Simulation summary

formula & system & method & remark & result \\
\hline
a-HfO$_{2}$ slab with 6.7 surface OH per nm² & reaction O-H* + GaMe3 → O-GaMe2* + CH4 (GaMe3 = trimethylgallium) at a full inhibitor layer of butanethiol (bound by BuSH + OH* → C4H9S* + H2O; 3.3 per nm²), less one molecule per cell,, 1.19 nm² cell & HSE06-D3(BJ)//r2SCAN+rVV10 & not checked against measurements; one patch of a glass that a learned potential made & transition-state energy (relative to the separated reactants) -0.04 eV; activation barrier (from the adsorbed state) 1.02 eV; shift of the transition-state energy by the inhibitor (inhibited less uninhibited surface, each at its best site) 0.56 eV; reaction energy (from the separated reactants to the adsorbed products) -0.99 eV; reaction energy (from the separated reactants to the separated products) -0.85 eV \\
bare W(110) & reaction [C8H17S]* + HfCl4 → Cl* + [C8H17S]HfCl3* at a full inhibitor layer of 1-octanethiol (bound by OctSH → C8H17S* + ½ H2; 6.1 per nm²), less one molecule per cell,, 1.48 nm² cell & rev-vdW-DF2//r2SCAN+rVV10 & not checked against measurements; the top may be a constrained point on the way into the layer & transition-state energy (relative to the separated reactants) 1.27 eV \\